Computed values

vdW-DF run on CdSiN2 [I-42d], at 10 GPa finished: theoretical smallest valence-to-conduction band gap at the same k-point = 2.491 eV
r2SCAN+D4 run on In6As5N [P31m], +1% biaxial strain in the (10-10) plane, other dimensions held finished: theoretical band-gap energy = 0.0 eV